DFT results

L12 CuAu3(100)/rhombohedral InSe(0001)
functional: r²SCAN+rVV10 with HSE06 band edges
remark: this method failed a lab check: a barrier's change between two metals on one substrate
n-SBH: -0.10 eV
p-SBH: 1.23 eV

diamond(110) covered by Ga
functional: r²SCAN with HSE06 band edges
remark: this method failed its lab check
n-SBH: 4.19 eV
p-SBH: 1.11 eV

ScNiSi on AlGaN2(0001)
functional: r²SCAN with HSE06 band edges
remark: this method failed its lab check
n-SBH: 1.50 eV
p-SBH: 2.68 eV

rhombohedral Ni3Se2(10-11)/tetragonal FeGa3(001)
functional: r²SCAN+rVV10 with HSE06 band edges
remark: this method failed a lab check: a barrier's change between two metals on one substrate
n-SBH: 0.40 eV
p-SBH: 0.52 eV

D03 LaMg3(110)/cubic In2O3(110)
functional: r²SCAN+rVV10 with HSE06 band edges
remark: this method failed a lab check: a barrier's change between two metals on one substrate
n-SBH: -0.63 eV
p-SBH: 3.24 eV

β-Ga2O3(100) covered by Sc2Pt
functional: r²SCAN with HSE06 band edges
remark: this method failed its lab check
n-SBH: 0.09 eV
p-SBH: 4.09 eV

hexagonal Zr(0001)/cubic SrTiO3(100)
functional: r²SCAN+rVV10 with HSE06 band edges
remark: this method failed a lab check: a barrier's change between two metals on one substrate
n-SBH: 0.06 eV
p-SBH: 3.28 eV

HfGa2 on β-Ga2O3(100)
functional: r²SCAN with HSE06 band edges
remark: this method failed its lab check
n-SBH: -0.01 eV
p-SBH: 4.20 eV